First-principles data

Formula & Symmetry & experimental value & Functional & Result \\
\hline
Hg3Te2Br2 & I213 & density = 7.59 g/cm³ (cubic, calculated from X-ray cell) & r2SCAN & density 7.33 g/cm³; energy above competing phases -49 meV/atom; cohesive energy 1.66 eV/atom \\
Pd2HoGe & Pnma, no. 62 & - & PBE & density 10.17 g/cm³; energy above competing phases -26 meV/atom; states at Fermi level 0.34 per eV per atom \\
Eu2IBrF2 & Pmma & - & r2SCAN+rVV10 & density 6.40 g/cm³; energy above competing phases 17 meV/atom; cohesive energy 4.76 eV/atom \\
SrPb$_2$I$_6$ & P$\bar{3}$1m & - & r2SCAN+rVV10 & density 5.37 g/cm³; energy above competing phases 4 meV/atom; cohesive energy 3.01 eV/atom \\